Within HSE06, orthorhombic YScAlN3 (Imm2) is found to have a calculated min. direct gap of 2.285 eV.
orthorhombic Ti3TaNb2GeSi2 (Amm2) was studied in PET-MAD-S 1.6 (machine-learned potential), where its formation energy equals -0.67 eV atom⁻¹.